First-principles data

optB88-vdW//rev-vdW-DF2 run on scission of surface-bound Mo(CH3)F5 into surface-bound MoF5 and CH3 on Mo(111) (remark: the same calculation in rev-vdW-DF2 missed its lab check; a lower path, on which other bonds change too, may exist; only an estimate, as no saddle converged) finished: reaction barrier measured from the adsorbed reactant = 1.15 eV
rev-vdW-DF2//r2SCAN+rVV10 run on ScF3(100) at its fivefold site, reaction Sc(acnac)* + F* + Hacnac(g) → Sc(acnac)2* + HF(g) (acnac = 4-iminopent-2-en-2-olate) at a top Sc atom (originally bonded to 5 F), 1.62 nm² cell (remark: not checked against measurements; a state may be metastable; includes a rearrangement of the surface) finished: ΔE_rxn for the ligand-uptake step = 0.93 eV